Crystal  Space group  System  Theory  Result
Hf2Co2Pt2ZnAl  P-4m2  copper atom occupying a zinc lattice site (CuZn), 1 out of 4  r2SCAN  density of states within about 0.4 eV of the Fermi level 0.257 states/eV per atom; spin polarisation near the Fermi level 81.06 %; largest spin moment on one atom 1.499 μB
KGeCl3  P-1  neutral missing chlorine atom (VCl) (4-fold site), periodic cell with 30 atoms  r²SCAN+D3(BJ)-ATM  net spin moment of the cell 1 μB; largest spin moment on one atom 0.217 μB